Task: estimate the r²SCAN on HSE06 geometries result for Ca<sub>i</sub> in diamond cubic Si (Fd-3m) (charge +1, spin 1/2, about C3v symmetry, nucleus: Si with 4 Si at 2.35 to 2.36 Å, 5.98 Å from the atom with the most spin, mean of 3 alike) (remark: probably depends on the cell's size; the isotropic part lacks core polarization).
Answer: Si-29 contact hyperfine constant -23.8 MHz and A<sub>dip</sub>(²⁹Si) (A∥ = A<sub>iso</sub> + 2A_dip) -0.41 MHz